Simulation summary

migration of Zn atoms along the symmetric Σ7 [-111] tilt grain boundary on the (321) plane in fcc Rh; RPBE (remark: the same calculation in r2SCAN missed its lab check); Em of the Zn–vacancy complex on Rh sites, ∥ [-111] 0.93 eV; Em of the Zn–vacancy complex on Rh sites, ∥ [1-45] 0.93 eV; Zn interstitial(cy) migration barrier along [-111] 1.37 eV